Simulation summary

[DFT-r2SCAN] K2GeAs2 [Ibam]: density = 3.23 g/cm³, energy above competing phases = -30 meV/atom, cohesive energy = 2.78 eV/atom
[DFT-r2SCAN] BaSrMo2O6 [Fm-3m]: density = 6.54 g/cm³, energy above competing phases = 5 meV/atom, cohesive energy = 5.85 eV/atom, states at Fermi level = 0.29 per eV per atom
[r2SCAN+rVV10] ZnSiAsP [I2_12_12_1]: density = 4.15 g/cm³, energy above competing phases = 8 meV/atom, cohesive energy = 3.60 eV/atom
[r2SCAN+rVV10] ScIn [P4/mmm]: density = 6.03 g/cm³, energy above competing phases = -65 meV/atom, cohesive energy = 4.00 eV/atom, states at Fermi level = 0.53 per eV per atom
[DFT-HSE06] AgZn2InPo4 [I-4], no spin: density = 7.14 g/cm³
[r2SCAN+rVV10] InAsTe3 [P2_1/m]: density = 6.32 g/cm³, energy above competing phases = 25 meV/atom, cohesive energy = 2.84 eV/atom
[DFT-r2SCAN] Ti3O3N2 [Cmcm]: density = 3.99 g/cm³, energy above competing phases = 14 meV/atom, cohesive energy = 6.62 eV/atom
[DFT-r2SCAN] Ti2Cu3 [I4/mmm]: density = 6.97 g/cm³, energy above competing phases = 40 meV/atom, cohesive energy = 4.31 eV/atom, states at Fermi level = 0.53 per eV per atom